Substitutional Si on the Hf site next to substitutional W on the Hf site in monoclinic HfO2 [P21/c] (charge +1, spin 1/2, about C1 symmetry, nucleus: Si with 4 O at 1.64 to 1.71 Å, part of the defect, 3.82 Å from the atom with the most spin) was studied in DD-PBE0 on HSE06 geometries, where its local spin population from Voronoi analysis equals 0.000 electrons.